DFT results

An As-for-P substitution in tetragonal NaAg2PS4 [I-42m, tetragonal] (1 out of 4) was studied in r2SCAN+rVV10, where its substitution energy equals 1.01 eV.
Within PBEsol, a Cu-for-Hg substitution in monoclinic MgHgZnTe3 [Cm, monoclinic] (1 out of 6) is found to have a substitution energy of 0.75 eV.
Within r2SCAN, a vanadium-for-Ti substitution in orthorhombic TiSi3C4 [Amm2, orthorhombic] (1 out of 6) is found to have a substitution energy of 0.93 eV.
Within r2SCAN+SOC, a Ge-for-Sn substitution (site 1 of 3) in orthorhombic Ba2CuZn3Sn4 [C222, orthorhombic] (1 out of 12) is found to have a substitution energy of 0.25 eV.
Ti substituting for Y (site 2 of 2) in CaY2ZrP4 [P2/m] (1 in 8) was studied in AM05 (remark: doubtful: it includes the strain energy of another functional's geometry), where its substitution energy equals 0.75 eV.
Au substituting for Cd in chalcopyrite CdSnP2 [I-42d] (1 in 8) was studied in SOGGA11 (remark: doubtful: it includes the strain energy of another functional's geometry), where its substitution energy equals 0.99 eV.
A Ni-for-Al substitution (6-fold site) in andalusite (Al2SiO5) (1 out of 8) was studied in r2SCAN, where its substitution energy equals 5.85 eV.
Sn substituting for Pt in A15 Mo3Pt [Pm-3n] (1 in 8) was studied in LDA (remark: doubtful: it includes the strain energy of another functional's geometry), where its substitution energy equals 0.76 eV.
Within optPBE-vdW, a Pd-for-Pt substitution (site 1 of 5) in tetragonal NbMnPt14 [P4/mmm, tetragonal] (1 out of 28) (remark: doubtful: it includes the strain energy of another functional's geometry) is found to have a substitution energy of -0.20 eV.
A W-for-Ir substitution in Cu3Au-type VIr3 (1 out of 24) was studied in r2SCAN, where its substitution energy equals 0.75 eV.
Within MACE-MPA-0 (machine-learned potential), a Cu-for-Co substitution in tetragonal TaCoAl5 [P4/mmm, tetragonal] (1 out of 4) is found to have a substitution energy of 1.64 eV.
Within HSE06, an Au-for-Pd substitution (site 2 of 2) in monoclinic Pd2NiAg3Sn2 [Pm, monoclinic] (1 out of 8) is found to have a substitution energy of 0.71 eV.
A Ti-for-vanadium substitution (next to 8 V) in tetragonal V8Rh [I4/mmm, tetragonal] (1 out of 24) was studied in PBEsol, where its substitution energy equals 0.29 eV.
A Cu-for-Mn substitution in rhombohedral MnIn2GeO6 [R3, rhombohedral] (1 out of 4) was studied in r2SCAN+rVV10 (remark: doubtful: the run may have ended in a false, metastable or unconverged electronic or spin state), where its substitution energy equals 3.08 eV.
Within optB88-vdW, a Bi-for-Sn substitution in cubic Mg4HfSnO8 [F-43m, cubic] (1 out of 4) (remark: doubtful: it includes the strain energy of another functional's geometry) is found to have a substitution energy of 2.41 eV.
Within MACE-MPA-0 (machine-learned potential), a S-for-O substitution in rhombohedral KTlO2 [R-3m, rhombohedral] (1 out of 26) is found to have a substitution energy of 1.78 eV.